First-principles data

Q: What does r2SCAN+D3(BJ) give for TaW4S9Te in R3m, no. 160?
A: The formation energy is -0.91 eV per atom.

Task: estimate the WC result for Be3ZnS2Te2 in P3m1, no. 156 (remark: doubtful: it includes the strain energy of another functional's geometry).
Answer: formation energy -0.54 eV per atom

Task: estimate the PET-MAD-S 1.6 (machine-learned potential) result for InGaAlN3 in I4mm.
Answer: formation energy -0.42 eV per atom

Task: estimate the MACE-MPA-0 (machine-learned potential) result for Ni3AgSn3 in Cm, no. 8.
Answer: formation energy -0.10 eV per atom

Q: What does DFT (PBEsol) give for PbAl2ZrO6 in R32, no. 155?
A: The formation energy is -2.62 eV per atom.

Task: estimate the HSE06 hybrid DFT result for Hf3Nb3N4O6 in Amm2, no. 38 (remark: doubtful: it includes the strain energy of another functional's geometry).
Answer: formation energy -2.35 eV per atom

Task: estimate the HSE06 hybrid DFT result for InSnSb in R3m, no. 160 (remark: doubtful: it includes the strain energy of another functional's geometry).
Answer: formation energy 0.03 eV per atom

Q: What does optB88-vdW give for In2Ga2Se3Te3 in P2/m, no. 10 (remark: doubtful: it includes the strain energy of another functional's geometry)?
A: The formation energy is -0.31 eV per atom.